LAK on r2SCAN geometries predicts that an In atom (bonded to 5 O at 2.06 to 2.47 Å) in In-Ga-O in the amorphous phase (In:Ga at. ratio 2:1) (defect-free, melt-quenched sample 3) (remark: such values missed their lab check, which had only other elements; a learned potential made the glass) has a C_Q (e²qQ/h) of ¹¹⁵In of 336 MHz.
LAK on r2SCAN geometries predicts that an In atom (bonded to 5 O; to 6 O without the defect; 1.89 Å from the defect) at an O vacancy (charge 0; the missing O was bonded to 2 In and 2 Ga; nearest metals Ga at 1.3 Å, In at 1.9 Å, In at 2.2 Å, Ga at 2.6 Å and Ga at 3.6 Å) in In-Ga-O in the amorphous phase (In:Ga at. ratio 1:1) (remark: such values missed their lab check, which had only other elements; a learned potential made the glass) has a C_Q (e²qQ/h) of ¹¹⁵In of 223 MHz.
LAK on r2SCAN geometries gives an In atom (bonded to 5 O at 2.07 to 2.18 Å) in amorphous In-Ga-Zn-O (In:Ga:Zn = 3:1:1) (defect-free, melt-quenched sample 5) (remark: such values missed their lab check, which had only other elements; a learned potential made the glass) a C_Q (e²qQ/h) of ¹¹⁵In of 244 MHz.
LAK on r2SCAN geometries gives an In atom (bonded to 6 O at 2.13 to 2.34 Å) in amorphous In-Ga-Zn oxide (In:Ga:Zn = 3:2:1) (defect-free, quenched sample 7) (remark: such values missed their lab check, which had only other elements; a learned potential made the glass; the sign means little, as η is near 1) a C_Q (e²qQ/h) of ¹¹⁵In of -81 MHz.
r²SCAN predicts that an In atom (bonded to 4 O; to 5 O without the defect; 2.64 Å from the defect) at an O vacancy (charge +2; the missing O was bonded to 4 In; nearest metals In at 2.2 Å, In at 2.5 Å, In at 2.5 Å, In at 2.6 Å and In at 3.1 Å) in amorphous In-Ga-Zn-O (In:Ga:Zn = 4:1:1) (remark: such values missed their lab check, which had only other elements; a learned potential made the glass) has a C_Q (e²qQ/h) of ¹¹⁵In of -278 MHz and a η_Q of 0.56.
LAK on r2SCAN geometries predicts that an In atom (bonded to 5 O; to 6 O without the defect; 2.61 Å from the defect) at an O vacancy (charge +2; the missing O was bonded to 3 In and 1 Zn; nearest metals Zn at 2.0 Å, In at 2.2 Å, In at 2.6 Å, Zn at 2.8 Å and In at 3.2 Å) in amorphous In-Ga-Zn oxide (In:Ga:Zn = 2:1:2) (remark: such values missed their lab check, which had only other elements; a learned potential made the glass) has a C_Q (e²qQ/h) of ¹¹⁵In of -249 MHz.
HSE06 on r2SCAN geometries predicts that an In atom (bonded to 6 O; 2.81 Å from the defect) at interstitial H (charge +1; as a hydroxyl; nearest metals Zn at 2.4 Å, In at 2.6 Å, Zn at 2.7 Å, In at 2.7 Å and In at 2.8 Å) in In-Zn-O in the amorphous phase (In:Zn at. ratio 5:1) (remark: such values missed their lab check, which had only other elements; a learned potential made the glass) has a C_Q (e²qQ/h) of ¹¹⁵In of -251 MHz.
HSE06 on r2SCAN geometries gives an In atom (bonded to 5 O; 2.44 Å from the defect) at an O vacancy (charge +2; the missing O was bonded to 3 In; nearest metals In at 2.2 Å, In at 2.3 Å, In at 2.4 Å, Ga at 3.6 Å and Ga at 3.8 Å) in In-Ga-O in the amorphous phase (In:Ga at. ratio 3:1) (remark: such values missed their lab check, which had only other elements; a learned potential made the glass; includes a lasting rearrangement of the glass) a C_Q (e²qQ/h) of ¹¹⁵In of 302 MHz.
r2SCAN with semicore states gives an In atom (bonded to 5 O at 2.09 to 2.30 Å) in amorphous In-Ga-Zn-O (In:Ga:Zn = 10:1:1) (defect-free, melt-quenched sample 6) (remark: such values missed their lab check, which had only other elements; a learned potential made the glass) a C_Q (e²qQ/h) of ¹¹⁵In of -287 MHz.
LAK on r2SCAN geometries predicts that an In atom (bonded to 5 O; 3.19 Å from the defect) at interstitial H (charge -1; as H on metal; nearest metals In at 1.9 Å, Zn at 2.0 Å, In at 2.2 Å, In at 3.2 Å and In at 3.2 Å) in amorphous In-Zn oxide (In:Zn = 1:2) (remark: such values missed their lab check, which had only other elements; a learned potential made the glass; usually not the lowest form at this charge) has a C_Q (e²qQ/h) of ¹¹⁵In of -277 MHz.
HSE06 on r2SCAN geometries gives an In atom (bonded to 5 O; 3.97 Å from the defect) at an O vacancy with one H 3.0 Å away (charge -1; as H on metal; the missing O was bonded to 1 In and 2 Zn; the metals nearest to the vacant site are In at 1.5 Å, Zn at 1.7 Å, Zn at 2.6 Å, Ga at 3.1 Å and Zn at 3.1 Å) in amorphous In-Ga-Zn-O (In:Ga:Zn = 1:1:4) (remark: such values missed their lab check, which had only other elements; a learned potential made the glass; metals trap two of the electrons, and in HSE06 such forms are almost never as stable as charge +1) a C_Q (e²qQ/h) of ¹¹⁵In of -260 MHz.
LAK on r2SCAN geometries predicts that an In atom (neighbours O at 2.08, 2.10, 2.16 and 2.20 Å; H at 1.88 Å; nearest metal In at 3.23 Å; 1.88 Å from the defect) at an O vacancy holding one H (charge +1; as H on metal; the missing O was bonded to 3 In; nearest metals In at 2.1 Å, In at 2.2 Å, In at 2.3 Å, In at 3.1 Å and In at 3.2 Å) in In2O3 in the amorphous state (remark: such values missed their lab check, which had only other elements; a learned potential made the glass) has a C_Q (e²qQ/h) of ¹¹⁵In of 262 MHz and a η_Q of 0.32.
LAK on r2SCAN geometries gives an In atom (neighbours O at 2.06, 2.07, 2.09 and 2.09 Å; H at 1.86 Å; nearest metal Ga at 3.21 Å; 1.86 Å from the defect) at interstitial H (charge -1; as H on metal; nearest metals In at 1.9 Å, In at 2.0 Å, Ga at 2.7 Å, In at 3.1 Å and Zn at 3.2 Å) in amorphous In-Ga-Zn-O (In:Ga:Zn = 2:3:1) (remark: such values missed their lab check, which had only other elements; a learned potential made the glass; usually not the lowest form at this charge; includes a lasting rearrangement of the glass) a C_Q (e²qQ/h) of ¹¹⁵In of 247 MHz and a η_Q of 0.55.
LAK on r2SCAN geometries predicts that an In atom (bonded to 5 O; 3.71 Å from the defect) at two interstitial H from a split H2 (charge 0; as one H on metal and a hydroxyl; the metals nearest to either H are Zn at 1.6 Å, Ga at 2.5 Å, Zn at 2.5 Å, Ga at 3.2 Å and In at 3.7 Å) in amorphous InGaZnO4 of low density (4.75 g/cm³) (remark: such values missed their lab check, which had only other elements; a learned potential made the glass) has a C_Q (e²qQ/h) of ¹¹⁵In of 205 MHz.
r2SCAN with semicore states gives an In atom (bonded to 4 O at 2.01 to 2.14 Å) in amorphous In-Ga oxide (In:Ga = 1:5) (defect-free, quenched sample 7) (remark: such values missed their lab check, which had only other elements; a learned potential made the glass) a C_Q (e²qQ/h) of ¹¹⁵In of -360 MHz.
LAK on r2SCAN geometries predicts that an In atom (bonded to 5 O at 2.08 to 2.42 Å) in amorphous In-Ga-Zn-O (In:Ga:Zn = 2:1:3) (defect-free, melt-quenched sample 4) (remark: such values missed their lab check, which had only other elements; a learned potential made the glass) has a C_Q (e²qQ/h) of ¹¹⁵In of 262 MHz.